Calculated properties

PBE predicts that monoclinic PdNi3Ge2Si2 in Pm has an average of the 6 shortest interatomic distances from the Pd site of 2.529 angstrom.
PBEsol predicts that monoclinic ZrPdGeSi in Pm has an average of the 6 shortest interatomic distances from the Pd site of 2.565 angstrom.
rVV10 predicts that monoclinic TiPdTe4 (titanium palladium telluride) in P2/m has an average of the 6 shortest interatomic distances from the Pd site of 2.777 angstrom.